First-principles data

Ni3PdTi2ZrP4 [Pm, #6], (001) in-plane biaxial strain of +3%
functional: r2SCAN
volume: 15 Å³/atom